the learned potential PET-MAD, at its own relaxed structure and not DFT's gives bismuth diselenide (space group C2/m, no. 12) an equilibrium volume predicted by a machine-learned interatomic potential of 29.11 Å^3/atom, an E_f (MLIP energies, MLIP-relaxed geometries) of -0.328 eV/atom and a ML-potential decomposition energy (negative if stable, all structures relaxed with the same potential) of 36 meV/atom. r²SCAN predicts that KTa2O5 (space group I41/amd, no. 141) has an enthalpy of formation of -2.9 eV/atom.